DFT results

We ran HSE06+rVV10 on r2SCAN+rVV10 geometries on free-standing pristine monolayer 1H-MoS2, at 6% biaxial tension and found that its HOMO energy relative to the vacuum level is -6.12 eV and its bottom empty electronic level, measured from the vacuum level is -5.25 eV.

When the gas-phase reaction [GaMe2(SH)]2 → 2 GaMe2(SH) is calculated with a collision-limit estimate on CCSD(T)//PBE0-D3(BJ) (remark: not checked against measurements), the upper-limit estimate of log10(k∞ / s⁻¹) at T = 200 °C is 7.1, the upper-limit estimate of log10(k∞ / s⁻¹) at T = 300 °C is 9.3 and the upper-limit estimate of log10(k∞ / s⁻¹) at T = 400 °C is 10.9.